crystal; space group; case; method; remark; result
intermetallic NiAl; Pm-3m; vacancy-assisted lanthanum migration, substitutional on the Ni site, paired with V_Ni; r2SCAN; in the lowest pair an atom of Al has filled the Ni vacancy and left its own site empty; "Q_Bader(La), lowest-energy state 0.87 e; La magnetic moment in the lowest-energy configuration 0 Bohr magnetons; ground-state relaxation volume 21.7 Å3; closest La-Ni contact in the lowest-energy structure 2.58 Å; closest La-Al contact in the lowest-energy structure 2.78 Å"
S-decorated O vacancy near the interface of amorphous SiO2 on amorphous InGaZnO4; -; distance from interface 1 into the amorphous SiO2: 0.3 Å; HISS; "one site in one model; the passivant doesn't stay bonded at the defect; includes a wider rearrangement of the stack; its depth differs with its charge; the same calculation in HSE06 missed its lab check"; (+4/+2) charge transition level above the a-InGaZnO4 VBM 1.68 eV